## GaN:Zn,Sn (4.17 and 4.17 cat%, respectively), layered hexagonal structure with the layers fixed flat, no applied stress, one SQS realization with cell contents Ga44Zn2Sn2N48
r2SCAN meta-GGA results
remark: not checked against measurements
lattice constant a: 3.317 Å
lattice constant c: 4.777 Å

## rock-salt ZnO co-doped with 4.17 at.% Na and 4.17 at.% Ga (cation basis), no applied stress, one SQS realization with cell contents Zn44Na2Ga2O48
r2SCAN meta-GGA results
remark: not checked against measurements
lattice constant a: 4.273 Å

## polar Pca2₁ phase of ZrO2 with 3.12 cat.% Sc and H on 1.56% of anion sites, no applied stress, one SQS realization with cell contents Zr31ScO63H
r2SCAN+rVV10 results
remark: not checked against measurements
lattice constant a: 5.265 Å
lattice constant b: 5.059 Å
lattice constant c: 5.084 Å

## zinc blende AlN with Sr on 12.5% of the cation sites and Sn on 12.5% of the cation sites, stress-free, one quasi-random Al36Sr6Sn6N48 cell
r2SCAN+rVV10 results
remark: not checked against measurements
lattice constant a: 4.574 Å

## layered hexagonal (held flat) AlN with Ca on 8.33% of the cation sites and Hf on 8.33% of the cation sites, clamped to the wurtzite phase's (0001) plane at -2% biaxial strain, one quasi-random Al40Ca4Hf4N48 cell
DFT (PBEsol) results
remark: not checked against measurements
lattice constant a: 3.146 Å
lattice constant c: 4.657 Å

## NaCl-type MgO–CaO superlattice with (111) orientation, (m, n) = (2, 2) cation planes, stress σ = 0, SG R-3m, pc axes a ≤ b ≤ c
DFT (PBEsol) results
remark: not checked against measurements
lattice constant a: 4.500 Å
lattice constant b: 4.500 Å
lattice constant c: 4.500 Å
volume per formula unit: 22.78 Å³
largest deviation of a cell angle from 90°: 0.1 degrees

## layered hexagonal (held flat) Zn0.67Mg0.33O with Sr on 4.17% of the cation sites, stress-free, one quasi-random Zn30Mg16Sr2O48 cell
r2SCAN+rVV10 results
remark: not checked against measurements
lattice constant a: 3.469 Å
lattice constant c: 4.388 Å

## PbTiO3 (perovskite), (110)-oriented film under -2% biaxial strain, space group Pm, pseudocubic axes with a ≤ b
DFT-LDA results
remark: not checked against measurements; one mode may be slightly unstable
lattice constant a: 3.905 Å
lattice constant b: 3.934 Å
lattice constant c: 3.844 Å
volume per formula unit: 59.02 Å³
mean bond angle at the anions that join octahedra: 168.7 degrees
largest deviation of a cell angle from 90°: 2.2 degrees

## Ruddlesden-Popper phase Sr4Ti3O10, (001) film clamped to the lattice of LaNiO3, space group Cmce, the ideal Ruddlesden-Popper cell's axes a ≤ b
DFT (PBEsol) results
remark: not checked against measurements; the Ruddlesden-Popper cell can't hold tilts that may lower it
lattice constant a: 3.796 Å
lattice constant b: 3.796 Å
lattice constant c: 28.584 Å
volume per formula unit: 205.90 Å³
mean bond angle at the anions that join octahedra: 169.8 degrees

## perovskite SrTiO3 with 4 Sr replaced by Ca and 4 Ti by Hf in a supercell of 8 formula units, SG P1, 1 SQS cell, unstressed, pc axes a ≤ b ≤ c
DFT-LDA results
remark: not checked against measurements
lattice constant a: 3.900 Å
lattice constant b: 3.906 Å
lattice constant c: 3.913 Å
volume per formula unit: 59.59 Å³

## zinc blende AlN with B on 12.5% of the cation sites and Gd on 12.5% of the cation sites, stress-free, one quasi-random Al36B6Gd6N48 cell
r2SCAN+rVV10 results
remark: not checked against measurements
lattice constant a: 4.417 Å

## sphalerite-structure GaN:(Sr,Ge) with 16.7 at.% Sr and 16.7 at.% Ge relative to all cations, no applied stress, one SQS realization with cell contents Ga32Sr8Ge8N48
DFT-LDA results
remark: not checked against measurements
lattice constant a: 4.610 Å